Task: estimate the r2SCAN+rVV10 result for CaHCl (001) (P4/nmm) grown on ZnGa2O4 (100) (Fd-3m).
Answer: work of separation 0.37 J/m2 and potential step due to the interface dipole -0.93 eV

Q: What does HSE06 with spin–orbit coupling give for hole-type charge carriers in BaLa2PdO5 (P4/mbm) (remark: The holes are so heavy that they may hop rather than move in bands, which the calculation assumes)?
A: The thermopower at 900 K for a doping level of 1e+18 cm⁻³ is 887 μV/K, the thermopower at 900 K for a doping level of 1e+19 cm⁻³ is 689 μV/K, the thermopower at 900 K for a doping level of 1e+20 cm⁻³ is 490 μV/K and the thermopower at 900 K for a doping level of 1e+21 cm⁻³ is 291 μV/K.